[r2SCAN] cubic Mg4Te3SO16 (P-43m) (remark: doubtful: the cell and its end members may not have kept one structure): mixing enthalpy with respect to F-43m MgSO4 and F-43m MgTeO4 = 9.859 meV per atom
[SCAN0] cubic Mg4TeS3O16 (P-43m) (remark: doubtful: it includes the strain energy of another functional's geometry): mixing enthalpy with respect to F-43m MgSO4 and F-43m MgTeO4 = 12.89 meV per atom